Calculated properties

Crystal; System; Functional; Remark; Result
non-crystalline InGaZnO₄ formed by cooling at 270 kelvin per picosecond; "19 O atoms (those within 4 Å of the defect) at an O vacancy with one H 4.0 Å away (charge -1; as H on metal; the missing O was bonded to 2 In and 1 Ga; the metals nearest to the vacant site are Zn at 1.7 Å, In at 2.0 Å, In at 2.5 Å, Zn at 3.0 Å and Ga at 3.5 Å)"; DFT (r2SCAN); "not checked against measurements; a learned potential made the glass; it may ionize in a larger cell; metals trap two of the electrons, and in HSE06 such forms are almost never as stable as charge +1; without the cell's charged background, about 0.2 eV higher per unit of positive charge"; initial-state ⟨E_B(defect) − E_B(no defect)⟩ for the O 1s level of the same atoms -0.14 eV
In₂O₃ in the amorphous state; 108 O atoms, quenched, defect-free, sample ID 6; DFT (r2SCAN); "not checked against measurements; a learned potential made the glass"; "average initial-state O 1s binding energy shift of the 31 atoms coordinated by 3 In, relative to the average over all O atoms -0.29 eV; average initial-state O 1s binding energy shift of the 76 atoms coordinated by 4 In, relative to the average over all O atoms 0.12 eV"
a-In–Ga–Zn–O with cation ratio In:Ga:Zn = 2:3:1; "11 O atoms (those within 4 Å of the defect) at an O vacancy (charge +2; the missing O was bonded to 2 Ga and 1 Zn; nearest metals Ga at 1.7 Å, Ga at 2.3 Å, Zn at 2.5 Å, Ga at 3.4 Å and Zn at 3.7 Å)"; DFT (r2SCAN); "not checked against measurements; a learned potential made the glass; includes a lasting rearrangement of the glass; without the cell's charged background, about 0.2 eV higher per unit of positive charge"; initial-state ⟨E_B(defect) − E_B(no defect)⟩ for the O 1s level of the same atoms -0.07 eV
amorphous InZnO_x (In/Zn = 1/5); "13 O atoms (those within 4 Å of the defect) at an O vacancy (charge 0; the missing O was bonded to 1 In and 3 Zn; nearest metals Zn at 1.7 Å, In at 1.8 Å, Zn at 2.1 Å, Zn at 2.2 Å and Zn at 3.2 Å)"; DFT (r2SCAN); "not checked against measurements; a learned potential made the glass; includes a lasting rearrangement of the glass"; initial-state ⟨E_B(defect) − E_B(no defect)⟩ for the O 1s level of the same atoms 0.10 eV